Simulation summary

* thermally activated ALD of Ir on the (111) face of iridium by dosing Ir(MeCp)(1,3-cyclohexadiene), then O₂ and finally H₂ in each cycle, doses: 10 Pa for 2 s then 100 Pa for 10 s then 100 Pa for 10 s, with 5 s purges, chd: 1,3-cyclohexadiene: a mean-field microkinetic model on r²SCAN+rVV10//rev-vdW-DF2 (worse than guessing on published processes) (remark: this model missed its lab check; the model has no sink for the precursor's carbon, so any that stays limits growth; no growth of Ir, with solid C favoured; that may be false, as this functional puts deposition too far uphill) net Ir atom uptake per ALD cycle at 100 °C 0.00 atoms/nm²